DFT results

| compound | symmetry | theory | volume [Å^3/atom] |
|---|---|---|---|
| Ta₅Cr | C2/m | HSEsol | 17 |